First-principles data

crystal & space group & system & method & remark & result \\
\hline
monoclinic ordered Ge$_{0.5}$Si$_{0.5}$P & Cm & two-dimensional (2D) nanosheet, 2-layer stack & PBE+D3 & doubtful & ionization energy 4.9 eV \\
GaAlNAs & P3m1 & (11-20) surface, 5.3 Å film & PBEsol & - & electron affinity 4.2 eV \\
SiGe & P-3m1 & - & PET-OMAD-S (machine-learned potential) & - & formation energy 0.0 eV per atom \\
AlSb (aluminum antimonide) & - & neutral Sb vacancy defect in a sheet, 36-atom simulation cell & WC & - & density of states within about 0.4 eV of the Fermi level 0.449 states/eV per atom \\